Computed values

Crystal  Symmetry  Functional  POP share of the total electron scattering rate at 300 K (pure crystal) [%]  AMSET n-type PF_best/PF_worst at 300 K and the optimal doping for the best axis  (S²σ)_max along the best-performing axis (n-type, T = 300 K, AMSET) [μW/(cm K²)]  Electrical conductivity σ calculated with AMSET for 10¹⁹ cm⁻³ electron doping at 300 K [S/cm]  μe (n = 10¹⁹ cm⁻³, 300 K, AMSET) [cm²/(V s)]
AgMg2InTe4  I-42m  AMSET without the carriers' screening of phonons (r2SCAN's bands fitted to HSE06's, with spin-orbit coupling)  96  1.2  3.4  267  166
trigonal N₃ScY₂  P3̄m1  AMSET without the carriers' screening of phonons (r2SCAN's bands fitted to HSE06's, with spin-orbit coupling)  96  1.0  21.5  588  367
chalcopyrite ZnSiAs2  I-42d  AMSET without the carriers' screening of phonons (r2SCAN's bands fitted to HSE06's, with spin-orbit coupling)  90  1.2  39.6  319  199
rhombohedral S₂Sb₂Te  R3m  AMSET without the carriers' screening of phonons (r2SCAN's bands fitted to HSE06's, with spin-orbit coupling)  85  2.6  5.0  175  109